- a-InGaZnO4 (cooling rate 3 K/ps), O atom (bonded to 3 In and 1 Ga; 3.37 Å from the defect) at interstitial H (charge -1; as H on metal; nearest metals In at 1.7 Å, Zn at 2.5 Å, Ga at 2.7 Å, Ga at 2.7 Å and Ga at 3.6 Å): HSE06 on r²SCAN geometries (remark: such values missed their lab check; a learned potential made the glass; usually not the lowest form at this charge; includes a lasting rearrangement of the glass) NQCC C_Q for ¹⁷O 2.97 MHz